compound; space group; case; functional; result
alpha-calcium difluoride; -; v_Ca⁰, 24-atom cell, F-rich; LDA; formation energy 2.2 eV
Na₆ZnSe₂S₂; Cmc2₁, #36; -; PBEsol; volume 23 Å³ per atom
beta-trisilicon tetranitride; -; (0001) face, 5.9 Å film; PBEsol; ionization potential 6.2 eV
gallium mononitride; -; Gaᵢ⁰, 36-atom cell; WC; "net spin moment of the cell 0.923 μB; largest spin moment on one atom 0.112 μB"